With LDA, we obtain for IrLaSi3(100) surface in I4mm, no. 107 (6.4 Å film) a work function of 4.4 eV.
With PW91, we obtain for Mo2TaW2Y in Imm2, no. 44 (remark: doubtful: it includes the strain energy of another functional's geometry) a ΔE_f of 0.1 eV per atom.
With LDA, we obtain for a neutral native tungsten interstitial (W_i) in ordered W0.5Mo0.5S0.5Te1.5 in P3m1, no. 156 (24-atom cell, from the pure elements) (remark: doubtful: it includes the strain energy of another functional's geometry) a formation energy E_f of 3.8 eV.
With LDA, we obtain for a two-dimensional (2D) nanosheet of S2Ta3Te4 (remark: doubtful: it includes the strain energy of another functional's geometry) a ΔE_f of -0.5 eV per atom.